[RPBE on rescaled r²SCAN geometries] RuAl (Pm-3m), cleavage through a sheet of Si on Ru sites in the (110) plane, 1.99 Si per nm² or 1 per 4 primitive cells of the plane, neutral cell, cut between atomic planes 2.11 Å apart, with Ru and Al outermost on both sides (remark: not checked against measurements; may be of another magnetic state): change in rigid work of separation per Si atom relative to the pure crystal = -1.05 eV, σ_max of the rigid traction–separation curve (estimated at the r²SCAN peak position) = 28.1 GPa, relative change in maximum cleavage stress with respect to the pristine crystal, estimated at the separation where the r²SCAN traction peaks = -6.5 %